DFT results

tetragonal SrLa₅In₄(110) surface (P4/mmm, tetragonal), 5.5 Å film / HSE06 / computed energy band gap: 0.00 eV